Simulation summary

Q: What does DFT-r2SCAN give for a complex of O-site C and O-site N in c-indium sesquioxide (charge +3, C1 symmetry, local vibrational mode: the 5th highest of 7) (remark: its lab check passed, but had no case like this)?
A: The Δω_harm (¹⁴N → ¹⁵N at the defect N) is -14.6 cm-1 and the Δω_harm (¹²C→¹³C at defect C) is -1.8 cm-1.

Task: estimate the scalar-relativistic r2SCAN result for the isolated neutral H–Cl diatomic system (lowest electronic state obtained, classical binary collision, repulsive part of the potential only, chlorine on hydrogen at rest, incident energy in the lab frame) (remark: not checked against measurements).
Answer: nuclear stopping cross section at 3617 eV 142 eV Å², nuclear stopping cross section at 10851 eV 174 eV Å², nuclear stopping cross section at 36169 eV 162 eV Å² and nuclear stopping cross section at 108506 eV 126 eV Å²

Q: What does r2SCAN+rVV10 give for Y+P co-substituted Hf0.5Zr0.5O2 with the tetragonal P42/nmc structure (cation-site fractions: 9.38% Y, 9.38% P) (zero pressure, one Hf13Zr13Y3P3O64 SQS) (remark: not checked against measurements; the tetragonal cell is distorted, and is tetragonal only on average)?
A: The Hill bulk modulus, B_H is 183 GPa and the Hill-averaged shear modulus is 30 GPa.

Q: What does r2SCAN ΔSCF on r2SCAN+rVV10 geometries give for a Ru atom (in H2O4Ru; bonded to 4 O, and to 3 Si of the surface) of reacted RuO4 (split into Ru (on Si), 2 × OH (with H from the slab, on Si) and 2 × O (on Si)) on H-capped Si(111) with H bonded 1:1 to the top-layer Si atoms (0.87 nm⁻² coverage) (remark: not checked against measurements; other products may be lower; less sure, as electrons probably drifted into a level that the hole pulls down; less sure for a transition metal in a compound)?
A: The Ru 3d5/2 core-level shift with respect to Ru bound to 4 O atoms in gaseous RuO4 is -12.26 eV and the final-state effect on the Ru 3d5/2 core-electron binding energy shift from Ru bonded to 4 O in gaseous RuO4 is -3.27 eV.

Q: What does DD-PBE0 give for interstitial O in amorphous InGaZnO4 (cooling rate of 3 × 10¹² K/s) (site forming a peroxide in charge state 0, one O bonded to Ga (2.02 Å) and In (2.22 Å), the other to two In (2.16 and 2.24 Å)) (remark: a learned potential made the glass; not checked against measurements, and a related check on crystals missed; one site in one model)?
A: The E_CBM - E(0/2−) is 1.42 eV and the E(0/2−) - E_VBM is 2.25 eV.

Task: estimate the ωB97M(2) with measured sublimation enthalpies result for the reaction MoHCp(CO)3(g) + 5 H2O2(g) → Mo(s) + 5 CO2(g) + 3 CO(g) + 8 H2(g) (remark: the same calculation in ωB97M-V missed its lab check).
Answer: ΔH_rxn(298 K) -13.10 eV

Q: What does ωB97X-D3(BJ) give for gaseous NbH⁺ (quartet, cation of: niobium monohydride)?
A: The ZPE correction is 0.116 eV and the ω_harm is 1878 cm-1.

Q: What does HSE06 on r2SCAN geometries give for silicon-doped InAs (F-43m) with a dopant concentration of 6.6×10²⁰ atoms/cm³ (3.7% of the indium replaced) (ordered neutral dopants, r2SCAN+rVV10 lattice parameters of the pristine host, spin-orbit coupling neglected) (remark: not checked against measurements)?
A: The number of free electrons per dopant atom is 1 and the computed bandgap of the undoped material is 0.394 eV.

Task: estimate the r2SCAN+rVV10 result for free-standing monolayer 1H-WSe2 with two Se vacancies, one in each face and as close as they can be (in a periodic sheet of 79 atoms).
Answer: computed gap between the filled and empty levels at Γ 1.29 eV

Task: estimate the r2SCAN+rVV10 result for wurtzite GaN with B on 16.7% of the cation sites ((0001) film at +3% biaxial strain, one quasi-random Ga40B8N48 cell).
Answer: V/N_cation 21.43 Å^3, c/a axial ratio 1.565, average internal structural parameter u 0.3799 and average in-plane stress (positive = tensile, negative = compressive) 10.5 GPa

Q: What does r2SCAN molecular dynamics give for one impact of a neutral 50 eV Ar atom on rearranged form of amorphous SiO2 with F (incident along the normal, aimed at a point 0.1 Å from the middle of the widest gap between the top atoms, on a line that passes 1.84 Å from F 0.5 Å below the top and 1.56 Å from O 1.2 Å below the top, slab at 0 K, depths below the host's highest atom, negative above it) (remark: one trajectory, not a mean; a learned potential made the glass)?
A: The shortest projectile–atom distance in the 254.1 fs snapshot is 2.36 Å.

Q: What does harmonic transition-state theory on rev-vdW-DF2 give for the SiH3CH2CHCH2* → CH2CHCH2* + SiH3* reaction on silicon-terminated IrSi(011) (axes b < a < c) (remark: this method missed its lab check on barriers; a pose with a barely broken bond is lower; it probably has a faster way to split)?
A: The log10 k_fwd (s⁻¹) at 200 °C is -0.3, the log10 k_fwd (s⁻¹) at 300 °C is 1.9 and the log10 k_fwd (s⁻¹) at 400 °C is 3.5.